DFT results

r2SCAN run on Co₃Ga₂Sn₂ (R3̄m) finished: density of electronic states g(E) within roughly 0.2 eV on either side of the Fermi level = 0.330 states/eV per atom
r²SCAN+rVV10 run on MgZn₂Cl₆ (C2/m), with the lattice vectors of MgMn₂Cl₆ finished: calculated band gap = 4.8 eV